First-principles data

formula, case, theory, remark, result
Si0.5Ge0.5(100)-(2×1) slab whose dimer atoms each carry one H, "Cl atom (in Cl2Si; bonded to Si; one of 2 alike) of reacted SiCl2 (inserted into a surface Ge-Si bond), surface coverage 0.82 nm⁻²", HSE06 ΔSCF on r2SCAN+rVV10 geometries, not checked against measurements; one random arrangement of the alloy; other products may be lower, core-level Cl 2p3/2 binding-energy shift (relative to Cl bonded to Si in gaseous SiCl2) -2.04 eV
AlN(10-10) surface with every topmost Al capped by one NH2 and every topmost N by one H, "Cl atom (in CH3AlCl; bonded to Al; accepting 3 H bonds from N) of the adsorbed product of the step N-H* + AlMe2Cl → N-AlMeCl* + CH4, surface coverage 1.08 nm⁻²", PBEsol ΔSCF on r2SCAN+rVV10 geometries, not checked against measurements; the product may have lower forms, core-level Cl 2p3/2 binding-energy shift (relative to Cl bonded to Al in gaseous AlMe2Cl) -2.12 eV
clean α-Al2O3(0001), "Cl atom (in CH3Cl2Si; bonded to Si) of reacted SiMeCl3 (split into CH3Cl2Si (on Al and O) and Cl (on Al)), surface coverage 0.73 nm⁻²", PBEsol ΔSCF on r2SCAN+rVV10 geometries, not checked against measurements; other products may be lower, core-level Cl 2p3/2 binding-energy shift (relative to Cl bonded to Si in gaseous SiMeCl3) -1.34 eV
α-cristobalite SiO2(101) with 4.9 Si-CH3 per nm², "Cl atom (bonded to Al) of intact adsorbed AlMe2Cl, coverage 0.61 per nm²", PBEsol ΔSCF on r2SCAN+rVV10 geometries, not checked against measurements, core-level Cl 2p3/2 binding-energy shift (relative to Cl bonded to Al in gaseous AlMe2Cl) -2.05 eV
"bare (010) surface of NiSi (space group Pnma, b < a and b < c)", "Cl atom (bonded to Si, and to Ni of the surface; one of 2 alike) of intact adsorbed SiCl4, surface coverage 0.89 nm⁻²", PBEsol ΔSCF on r2SCAN+rVV10 geometries, "not checked against measurements; the thin slab distorts; the surface is metastable, as it has a lower form; at best metastable, as a reacted form is lower", "core-level Cl 2p3/2 binding-energy shift (relative to Cl bonded to Si in gaseous SiCl4, after adding the adsorbate-free surface's work function) -3.46 eV"
bare Co(0001), "Cl atom (in Cl2Si; bonded to Si) of reacted Si2Cl6 (split into Cl3Si2 (on Co) and 3 × Cl (on Co)), coverage 1.19 per nm²", r2SCAN ΔSCF on r2SCAN+rVV10 geometries, not checked against measurements; other products may be lower, "core-level Cl 2p3/2 binding-energy shift (relative to Cl bonded to Si in gaseous Si2Cl6, after adding the adsorbate-free surface's work function) -2.51 eV; initial-state part of the Cl 2p3/2 shift (relative to Cl bonded to Si in gaseous Si2Cl6, after adding the adsorbate-free surface's work function) -0.29 eV; final-state (screening) part of the Cl 2p3/2 shift (relative to Cl bonded to Si in gaseous Si2Cl6, after adding the adsorbate-free surface's work function) -2.22 eV"
"Ir(111), with a quarter layer of O in fcc hollows (2×2)", "Cl atom (bonded to B, and to Ir of the surface; one of 2 alike) of intact adsorbed BCl3, coverage 0.98 per nm²", r2SCAN ΔSCF on r2SCAN+rVV10 geometries, "not checked against measurements; partly dissociated, with a bond stretched by over 18%; a bond of the surface opens", "core-level Cl 2p3/2 binding-energy shift (relative to Cl bonded to B in gaseous BCl3, after adding the adsorbate-free surface's work function) -3.09 eV; initial-state part of the Cl 2p3/2 shift (relative to Cl bonded to B in gaseous BCl3, after adding the adsorbate-free surface's work function) 0.22 eV; final-state (screening) part of the Cl 2p3/2 shift (relative to Cl bonded to B in gaseous BCl3, after adding the adsorbate-free surface's work function) -3.31 eV"
"(NH2 + H)/Si(100)-(2×1) (one pair per dimer, all NH2 on one side of the row)", "Cl atom (bonded to Si; accepting an H bond from N) of intact adsorbed SiHCl3, surface coverage 0.85 nm⁻²", PBEsol ΔSCF on r2SCAN+rVV10 geometries, not checked against measurements, core-level Cl 2p3/2 binding-energy shift (relative to Cl bonded to Si in gaseous SiHCl3) -3.73 eV